## Pca2_1 Hf<sub>0.5</sub>Zr<sub>0.5</sub>O<sub>2</sub>:Ge with 3.12% Ge on the cation sublattice and 3.12% uncompensated O vacancies on the O sublattice, stress-free, one SQS (Zr<sub>16</sub>Hf<sub>15</sub>GeO<sub>62</sub>), homogeneous switching, polar layers become spacers and spacers become polar
GGA-PBEsol results
remark: not checked against measurements
ΔE between final and initial polarization states, E<sub>final</sub> − E<sub>initial</sub>, with dopants kept on their original sites: -0.4 meV per formula unit
P<sub>s</sub> = ΔP/2 along the c axis: 50.7 μC cm⁻²

## MeCHO adsorbed on W(110), with half a layer of O in threefold hollows (2×1), coverage 0.88 per nm², intact
rev-vdW-DF2 results
remark: not checked against measurements
binding energy to the surface (negative if bound): -1.52 eV

## amorphous InGaZnO4 of low density (5.53 g/cm³), O atom (bonded to 2 In and 1 Zn; 2.70 Å from the defect) at interstitial H (charge -1; as H on metal; nearest metals In at 2.0 Å, In at 2.0 Å, Zn at 2.4 Å, Zn at 2.9 Å and In at 3.1 Å)
r²SCAN results
remark: not checked against measurements; a learned potential made the glass; usually not the lowest form at this charge; without the cell's charged background, about 0.2 eV higher per unit of positive charge; with the core hole its sign may differ
initial-state O 1s core-level shift (CLS) from the mean O binding energy in the defect-free film: -0.56 eV
initial-state O 1s core-level binding energy shift relative to the same atom in the defect-free structure: -0.15 eV

## polar orthorhombic (Pca21) Hf0.5Zr0.5O2 with Ca on 3.12% of the cation sites and compensating vacancies on 1.56% of the O sites, (111) film at -1% biaxial strain, one quasi-random Zr16Hf15CaO63 cell, uniform polarization reversal with oxygen crossing the cation planes, through Pbcm
HSE06 on r2SCAN+rVV10 geometries results
calculated electronic band gap (at the transition state): 4.8 eV